lithium gallium telluride (LiGaTe2) in R3m by RPBE (remark: doubtful: it includes the strain energy of another functional's geometry) -> ΔEf -0.5 eV/atom
Li2Au5 in C2/m, (100) surface, 9.4 Å film by GGA-PBEsol -> E_surf 0.8 J m-2
NaBi in P4/mmm, (110)-oriented surface, 9.6 Å film by GGA-PBE -> DOS near EF (about ±0.2 eV) 0.462 states/eV per atom
Si2SeS3 in C2 by GGA-PBEsol -> volume per atom 23 Å^3/atom
cubic scandium nitride by GGA-PBEsol -> VRH shear modulus G 165.8 GPa, isotropic Young's modulus in the Voigt–Reuss–Hill (VRH) scheme 392.4 GPa, C11 420.0 GPa, C12 99.99 GPa, C44 169.7 GPa, Poisson's ratio (Voigt–Reuss–Hill average) 0.183
MgIn3 in I4/mmm, (100)-oriented surface, 11.5 Å film by r²SCAN -> DOS near EF (about ±0.2 eV) 0.359 states/eV per atom
GaAlN2 in P3m1, (11-20)-oriented surface, 4.7 Å film by HSE06@PBE -> calculated minimum direct band gap 2.822 eV
Hf4CN3 in I4/mmm, B_N (site 2 of 2), 6.67% B by r²SCAN -> DOS near EF (about ±0.4 eV) 0.222 states/eV per atom